Calculated properties

PBEsol predicts that a Li_Mg center (site 1 of 3) in orthorhombic Mg3Zr2Ga3 (Pmmm, #47) (1/12 substitution) has a density of states within about 0.4 eV of the Fermi level of 0.352 states/eV per atom.